First-principles data

Q: What does r2SCAN+rVV10 give for YGeBi (Cmcm)?
A: The electric field gradient V_zz at Bi is -65.6 ×10²¹ V/m², the electric field gradient asymmetry η at the bismuth nucleus is 0.17, the magnitude of e²qQ/h at the Bi site is 669 MHz and the max. NQR freq. (Bi) is 111 MHz.

Q: What does r²SCAN give for Ca2Mg3Ga4 intermetallic (Cmce)?
A: The electric field gradient V_zz at Ca is 1.82 ×10²¹ V/m², the electric field gradient asymmetry η at the calcium nucleus is 0.83, the magnitude of e²qQ/h at the Ca site is 1.79 MHz and the max. NQR freq. (Ca) is 0.355 MHz.

Task: estimate the r2SCAN+rVV10 result for NiRhTe4 (P2/m).
Answer: electric field gradient V_zz at Ni 1.30 ×10²¹ V/m², electric field gradient asymmetry η at the nickel nucleus 0.30, magnitude of e²qQ/h at the Ni site 5.10 MHz, max. NQR freq. (Ni) 2.59 MHz, electric field gradient V_zz at Rh 3.01 ×10²¹ V/m² and electric field gradient asymmetry η at the rhodium nucleus 0.17

Q: What does r²SCAN give for Ti5VCo6 intermetallic (Immm)?
A: The electric field gradient V_zz at V is -0.15 ×10²¹ V/m², the electric field gradient asymmetry η at the vanadium nucleus is 0.12, the magnitude of e²qQ/h at the V site is 0.191 MHz and the max. NQR freq. (V) is 0.041 MHz.